Crystal, Space group, Method, Interband ε2 (3 eV), Interband ε2 (5 eV)
monoclinic La2IrPt, P2_1/m, r2SCAN, 16, 9.2